{"compound": "Hf3Pd4Si4", "space_group": "Immm", "system": "on the lattice of Hf3Ni4Si4", "method": "r2SCAN", "D(E) averaged from about 0.4 eV below to about 0.4 eV above EF [states/eV per atom]": 0.240}
{"compound": "La4GeAsSe2", "space_group": "Cmmm", "method": "vdW-DF-cx", "D(E) averaged from about 0.4 eV below to about 0.4 eV above EF [states/eV per atom]": 0.363}
{"compound": "μ-phase Ta6Ni7", "method": "r2SCAN", "D(E) averaged from about 0.4 eV below to about 0.4 eV above EF [states/eV per atom]": 0.969, "isotropic shear modulus μ (Hill approximation) [GPa]": 107.9, "Hill-averaged Young's modulus [GPa]": 280.6, "second-order elastic constant C11 [GPa]": 393.3, "second-order elastic constant C12 [GPa]": 170.3, "second-order elastic constant C13 [GPa]": 142.0}
{"compound": "KUCuSe3", "space_group": "Cmcm", "method": "LDA", "D(E) averaged from about 0.4 eV below to about 0.4 eV above EF [states/eV per atom]": 1.080, "spin polarization near EF [%]": 96.92, "maximum site-projected spin moment [μ_B]": 1.831}
{"compound": "MnFeCo4Ga2", "space_group": "R-3m", "system": "R-3m-type order, 100% pairs of dissimilar atoms", "method": "r2SCAN+rVV10", "D(E) averaged from about 0.4 eV below to about 0.4 eV above EF [states/eV per atom]": 0.641, "spin polarization near EF [%]": -20.69, "maximum site-projected spin moment [μ_B]": 3.127}
{"compound": "Hf3W2Se9Te", "space_group": "P3m1", "method": "rVV10", "D(E) averaged from about 0.4 eV below to about 0.4 eV above EF [states/eV per atom]": 0.338}
{"compound": "Ta3PdSi3", "space_group": "C2/m", "method": "WC", "remark": "doubtful: the average over energy may be far from the value at the Fermi level itself, and can even change the other way", "D(E) averaged from about 0.4 eV below to about 0.4 eV above EF [states/eV per atom]": 0.408}
{"compound": "SrLaZn2Si2", "space_group": "P-3m1", "method": "N12", "D(E) averaged from about 0.4 eV below to about 0.4 eV above EF [states/eV per atom]": 0.441}
{"compound": "MgNb5O12", "space_group": "C2", "method": "SOGGA", "D(E) averaged from about 0.4 eV below to about 0.4 eV above EF [states/eV per atom]": 0.300}
{"compound": "RhFeBi2O8", "space_group": "Cmmm", "method": "OFR2", "D(E) averaged from about 0.4 eV below to about 0.4 eV above EF [states/eV per atom]": 0.439, "spin polarization near EF [%]": -11.43, "maximum site-projected spin moment [μ_B]": 3.763}
{"compound": "VSn2S4Se2", "space_group": "Cm", "system": "moments aligned ferromagnetically", "method": "LDA", "D(E) averaged from about 0.4 eV below to about 0.4 eV above EF [states/eV per atom]": 0.474, "spin polarization near EF [%]": 34.44, "maximum site-projected spin moment [μ_B]": 0.688}
{"compound": "Ca2NbO3", "space_group": "C2/m", "method": "r2SCAN", "remark": "doubtful: a missing or small moment may come from starting with too little spin, or none", "D(E) averaged from about 0.4 eV below to about 0.4 eV above EF [states/eV per atom]": 0.418}
{"compound": "WNbSeTe3", "space_group": "P3m1", "system": "+0.75% shear, axes [1-100] and [11-20]", "method": "TM", "D(E) averaged from about 0.4 eV below to about 0.4 eV above EF [states/eV per atom]": 0.497}
{"compound": "GaSb", "space_group": "Pa-3", "method": "r2SCAN+D3(BJ)", "D(E) averaged from about 0.4 eV below to about 0.4 eV above EF [states/eV per atom]": 0.135}
{"compound": "TlCoF3", "space_group": "P4/mmm", "method": "LDA", "D(E) averaged from about 0.4 eV below to about 0.4 eV above EF [states/eV per atom]": 0.734, "maximum site-projected spin moment [μ_B]": 2.569}
{"compound": "Nb5TaC3N3", "space_group": "P3m1", "method": "HSE06", "D(E) averaged from about 0.4 eV below to about 0.4 eV above EF [states/eV per atom]": 0.394}